Simulation summary

According to DFT-r2SCAN, tetragonal PuMg₃Rh₄ (space group P4/mmm) has a μ_0M of 0.37 T and a Fermi-level spin polarization of 34 %.
According to DFT-r2SCAN, the (103) surface of Ba2Cu3O4Cl2 (space group I4/mmm) (ending in half a plane of Cu over O2Cl) has a γ_surf of 0.59 J/m^2.
At the DD-RSH-CAM level, a Tm_Ca center in tetragonal CaAu₂O₄ (space group I4₁/a) (remark: further charges may be stable; 4f levels left out) shows a (0/1+) CTL above the VBM of 3.37 eV and a (0/1+) CTL below the CBM of 0.80 eV.
According to DFT-HSE06, monoclinic Ca₂FeMoO₆ (001) (space group P2₁/c) (top layer Ca₂O₂, then 2 O, from the bulk band edges) has an EA of 1.91 eV.
According to r²SCAN with HSE06 band edges, a Tm_Hg center in tetragonal AgCuHgGeS₄ (space group I4̄) (remark: 4f levels left out) has a (0/1+) CTL above the VBM of 1.03 eV and a (0/1+) CTL below the CBM of 0.01 eV.
According to r²SCAN with HSE06 band edges, Ga vacancy in InGa3N4 (space group P3m1) (site 1b at 1/3 2/3 0.26, in equilibrium with the phases into which the crystal would decompose) has a ΔH_f (E_F = E_VBM + E_g/2) of 5.78 eV.
According to DFT-HSE06, the Al_Zr–Ca_Zr pair in m-ZrO₂ (remark: the host may rearrange around Al_Zr–Ca_Zr(+1); a lower state of Al_Zr–Ca_Zr(+1) may be missing; the host may rearrange around Al_Zr(+1); the host may rearrange around Ca_Zr(0)) has a pair binding energy ((Al_Zr-Ca_Zr)¹⁺ formed from Al_Zr¹⁺ + Ca_Zr⁰, > 0 is attractive) of 1.32 eV.
At the DFT-HSE06 level, the V_As–V_B pair in cubic BAs (space group F4̄3m) (remark: v_As–v_B(-2) can rearrange into a lower defect; v_As–v_B can rearrange into a lower defect; v_As(-1) can rearrange into a lower defect) shows a pair binding energy ((V_As-V_B)²⁻ formed from V_As¹⁻ + V_B¹⁻, > 0 is attractive) of 2.55 eV.
According to DFT-HSE06, a vanadium dopant on a La site in tetragonal LaAgOTe (space group P4/nmm) has a (1−/0) CTL above the VBM of 0.78 eV, a (1−/0) CTL below the CBM of 1.61 eV, a (2−/1−) CTL above the VBM of 2.25 eV and a (2−/1−) CTL below the CBM of 0.15 eV.
At the DFT-r2SCAN level, monoclinic Zn₃Ta₂O₈ (001) (space group C2/c) (top layer half a layer of Zn, then O, O, Ta, 2 O, Zn, 2 O, Ta, O, O, 2 Zn and O) shows an out-of-plane displacement of outer zinc atoms (positive away from the slab centre) of -0.82 angstrom.
At the DFT-r2SCAN level, hexagonal YPdSn (112̄1) (space group P6̄2m) (top layer PdSn, then Y) shows a work function φ of 4.20 eV.
According to DFT-HSE06, a (0001) slab of calcite (CaCO₃) (top layer half a layer of Ca, then CO₃, from the bulk band edges) has an ionization potential of 6.71 eV.
At the DFT-r2SCAN level, the (101) surface of Ca2Pt2Ag (space group Immm) (ending in half a plane of Ag over Ca) shows a γ_surf of 1.03 J/m^2.
According to DFT-HSE06, tetragonal NbP₂S₈ (001) (space group P4̄n2) (top layer 2 S, then P, from the bulk band edges) has an EA of 3.57 eV.
At the r²SCAN+rVV10 level, the (201) surface of BaPd2Se4 (space group P21/m) (ending in 3 Se over BaPdSe) shows a direction-averaged surface stress (tensile positive) of 0.7 N/m.
At the DFT-r2SCAN level, hexagonal CaCdSn (0001) (space group P6̄2m) (top layer Ca₃Sn, then Cd₃Sn₂ and, on the other side, top layer Cd₃Sn₂, then Ca₃Sn) shows an avg. surface energy γ_s of 0.98 J/m^2 and a mean surface stress (f_xx + f_yy)/2 (tension positive) of 0.0 N/m.